compound & symmetry & system & experiment & method & remark & result \\
\hline
SrAl2SnO6 & R32 & - & - & TPSS & - & calculated direct gap E_g,dir 0.884 eV \\
Ru2Ni & I4/mmm & - & - & LAK & - & DOS within ~0.2 eV of E_F 1.155 states/eV per atom; mean carrier speed at the Fermi energy 3.939 10⁵ m/s \\
cubic double perovskite TaBiBa2O6 & - & -1.5% uniaxial deformation along [001] & - & DFT (PBE) & - & hole effective mass (harmonic mean over directions) 0.364 m_0; energy relative to the unstrained structure 2.858 meV atom⁻¹; uniaxial stress (tension positive) -3.639 GPa \\
TiWHfO6 & Imm2 & - & - & PBE+U & doubtful: the run may have ended in a false, metastable or unconverged electronic or spin state & net magnetic moment μ 0.04 μB/atom \\
Cd3ZnSeTe3 & R3m & at 1 GPa & - & r2SCAN meta-GGA & - & calculated direct gap E_g,dir 0.890 eV \\
AlAgCo & P3m1 & - & - & SevenNet-0 (machine-learned potential) & - & formation energy -0.01 eV/atom \\
In3Ga5N8 & Pm & +1% biaxial strain in the (001) plane & - & GFN1-xTB (tight binding) & - & V/N 14.5 Å3/atom \\
HfTiSe4 & C2/m & - & - & PBE+D3(BJ) & - & minimum first-shell coordination distance d_min of Hf 2.641 angstrom; first-shell Hf bond distance (max.) 2.642 angstrom \\
CuFeSe2 (copper iron diselenide) & P-42m & biaxially strained by +3% in the (001) plane & unstrained CuFeSe2 (eskebornite, Pm-3m): density = 5.35 g/cm³ (directly measured) & DFT (PBEsol) & - & lattice constant a 5.507 angstrom; unit cell dimension c 5.198 angstrom; mass per unit volume 5.843 g/cc; average nearest-neighbour interatomic distance 2.382 angstrom; minimum first-shell coordination distance d_min of Cu 2.417 angstrom; first-shell Cu bond distance (max.) 2.753 angstrom \\
ZnGeN2 & P3m1 & +1.5% biaxial strain in the (0001) plane & - & PBE+D3(BJ) & - & energy relative to the unstrained structure 5.296 meV atom⁻¹; direction-averaged in-plane stress σ_ip (positive for tension) 4.686 GPa \\
Cd3SeTe2 & P3m1 & - & - & Stillinger-Weber (force field) & - & Voigt–Reuss–Hill shear modulus 22.73 GPa; Hill-averaged Young's modulus 58.55 GPa; elastic tensor component C11 78.49 GPa; elastic tensor component C12 31.13 GPa; elastic tensor component C13 28.19 GPa; elastic tensor component C33 81.84 GPa \\
NiCoRuSi6 & P3m1 & - & - & DFT (PBEsol) & - & formation energy -0.47 eV/atom \\